lanthanum tantalate [#36], shear strain of +3% between the [100] and [010] directions; r²SCAN; average distance from each atom to its closest neighbor: 2.021 Å; shortest center-to-vertex distance in the La coordination polyhedron: 2.382 Å; d_max from La to its first coordination shell: 3.006 Å